Simulation summary

monoclinic SnTe₂ [P2₁/c] was studied in r2SCAN+D3(BJ), where its avg. NN distance at the Sn site (4 neighbors) equals 2.782 Å.

Within LAK, monoclinic MgSnSe₂ [C2/m] is found to have a theoretical smallest direct gap of 1.344 eV.

orthorhombic Ba₃GeAlSn₂ [Imm2] was studied in HISS+SOC, where its mean atomic volume equals 34.8 Å³/atom.

Within rev-vdW-DF2, monoclinic NbNO₂F₆ [C2/m] is found to have a theoretical smallest direct gap of 3.536 eV.

Within mBJ, tetragonal In₄GaSb₅ [I4̄] is found to have a theoretical smallest direct gap of 0.370 eV. In experiments on Ga0.2In0.8Sb (alloy, F-43m), the band gap is 0.23 eV (polycrystal, 300 K, electrical and optical).

rhombohedral BaCaBiBr [R3̄m] (ε_[11̄00] = -3%, uniaxial) was studied in PET-OMAD-S (machine-learned potential), where its strain energy equals 2.555 meV per atom and its uniaxial stress σ (positive in tension) equals -0.750 GPa.

Within TPSS, Ni3In2Se2 [R-3m] (+1% uniaxial strain along [1-100]) is found to have a theoretical energy band gap of 0.00 eV.

rhombohedral TiNb₃W₃Al [R3] (ε_[112̄0] = +1.5%, uniaxial) was studied in DFT-r2SCAN, where its length of lattice vector c equals 8.792 Å, its density ρ equals 11.24 g/cm³, its avg. NN distance r_NN equals 2.617 Å, its shortest Ti–X distance (X in the first shell) equals 2.829 Å, its d_max from Ti to its first coordination shell equals 2.892 Å and its average strain perpendicular to the loading direction equals -0.434 %.

Within SevenNet-l3i5 (machine-learned potential), tetragonal AgCu [P4/mmm] is found to have a mean atomic volume of 15.0 Å³/atom.

Within DFT-r2SCAN, Cr2O3 [Immm] (spins up-up-down) is found to have a magnetization M of 0.40 μB/atom.

FeBSi [C2/m] was studied in DFT-PBEsol, where its lattice parameter a equals 7.079 Å, its unit cell dimension b equals 3.122 Å, its length of lattice vector c equals 5.671 Å, its density ρ equals 5.288 g/cm³, its avg. NN distance r_NN equals 1.976 Å and its lattice angle β of the conventional cell equals 108.3 degrees.

Within DFT-PBEsol, cubic Sr₂UCdO₆ [Fm3̄m] is found to have a mean atomic volume of 15.3 Å³/atom.

Within PET-OMAD-S (machine-learned potential), orthorhombic BeCd₂SSe₂ [Imm2] (remark: without LO-TO splitting) is found to have a maximum zone-center phonon frequency (no LO-TO splitting) of 488 1/cm.

Within MS-B86bl, tetragonal PtCo₂Ni₉ [P4/mmm] (at a pressure of 4 GPa) is found to have a magnetization M of 0.85 μB/atom.

Within SevenNet-l3i5 (machine-learned potential), tetragonal V₂N [P4₂/mnm] is found to have a mean atomic volume of 10.6 Å³/atom.

δ-Al₃Ni₂ (under +1.5% shear between [11̄00] and [112̄0]) was studied in DFT-r2SCAN, where its avg. NN distance r_NN equals 2.412 Å, its shortest Ni–X distance (X in the first shell) equals 2.406 Å and its d_max from Ni to its first coordination shell equals 2.731 Å.

Within BLYP, cubic IrGe₂ [Fm3̄m] is found to have a theoretical energy band gap of 0.00 eV.

Within DFT-PBEsol, monoclinic MoWSb₃ [Cm] (at a pressure of 4 GPa) is found to have a theoretical energy band gap of 0.00 eV.

Within DFT-PBEsol, monoclinic TiZn₂Al₅ [C2/m] is found to have a ΔE_f of -0.16 eV/atom.

Within DFT-r2SCAN, Nb2Co3Al [P4/mmm] (+3% biaxial strain in the (110) plane) is found to have a lattice parameter a of 2.772 Å, a length of lattice vector c of 10.40 Å, a density ρ of 8.110 g/cm³, an avg. NN distance r_NN of 2.533 Å, a shortest Al–X distance (X in the first shell) of 2.422 Å and a d_max from Al to its first coordination shell of 2.522 Å.

Within WC, θ-Al₂O₃ [C2/m] (under +2.25% shear between [100] and [010]) (remark: doubtful: the differences between the cells may be largely numerical noise or rounding) is found to have an average electron effective mass of 0.38 mₑ.

tetragonal IrMo₄Al₅ [P4/mmm] was studied in vdW-DF3-opt1, where its mean atomic volume equals 14.9 Å³/atom.

Within DFT-PBEsol, Ag3In [I4/mmm] is found to have an average DOS within approximately ±0.2 eV of the Fermi level of 0.290 states/eV per atom and an average band velocity magnitude at E_F of 12.69 10⁵ m/s.

Within DFT-r2SCAN, hexagonal Mg₄IrPtIn₂ [P6̄m2] is found to have a mean atomic volume of 19.4 Å³/atom.